DFT results

crystal  space group  functional  direction-averaged hole mass m$_{h}$ (harmonic mean) [m0]  maximum zone-centre vibrational frequency of the computational cell [cm-1]  alloy formation enthalpy from the P212121 parent compounds YAgTe$_{2}$ and LaAgTe$_{2}$ [meV per atom]
LaYAg$_{2}$Te$_{4}$  P2$_{1}$, no. 4  r²SCAN  0.482  179.5  3.908